Formula, Symmetry, Method, Frequency of the highest optical mode at q = 0 neglecting LO–TO splitting [cm⁻¹]
BaGaN, "Cmcm, no. 63", r²SCAN+rVV10, 717